Q: What does DD-PBE0 on HSE06 geometries give for V_N–Mn_Ga in wurtzite GaN (P63mc) (charge +3, spin 2, about Cs symmetry, nucleus: Ga with 4 N at 1.92 to 1.98 Å, 2.97 Å from the atom with the most spin, mean of 2 alike) (remark: the isotropic part lacks core polarization)?
A: The gallium-69 contact hyperfine constant is 11.8 MHz and the b(⁶⁹Ga) (axial hf term, A∥ = a + 2b) is 1.28 MHz.